[RPBE//rev-vdW-DF2] O3* on tmm-precovered Ru(0001) (2.9 tmm/nm²), 1.02 nm² cell, tmm: trimethylenemethane (remark: the same calculation in rev-vdW-DF2 missed its lab check on clean surfaces; the program warned about an electronic state; includes a transfer of charge that depends on the cell, and is probably overstated; an adsorbed state may be short-lived; only a state on top of the layer, and a chemisorbed one may have been missed; it may split as it lands): adsorbate binding energy (negative = attractive) = -0.36 eV
[RPBE//rev-vdW-DF2] adsorbed CHCOH on Rh(100) (remark: the same calculation in rev-vdW-DF2 missed its lab check): adsorbate binding energy (negative = attractive) = -3.09 eV, reaction energy to form it from the gases CH4, H2O and H2 = 2.55 eV
[r2SCAN+rVV10//rev-vdW-DF2] Al(CH3)3 adsorbed on Mo(321) precovered with 1.8 acac per nm², 1.67 nm² cell, acac: acetylacetonate (remark: the same calculation in rev-vdW-DF2 missed its lab check on clean surfaces; an adsorbed state may be short-lived; it may split as it lands; the layer has a lower arrangement that the search missed): adsorbate binding energy (negative = attractive) = -2.47 eV
[rev-vdW-DF2] H2O2 adsorbed on Ir(111) precovered with 1.9 hfac per nm², 1.61 nm² cell, hfac: hexafluoroacetylacetonate (remark: this method missed its lab check on clean surfaces; an adsorbed state may be short-lived): adsorbate binding energy (negative = attractive) = -0.88 eV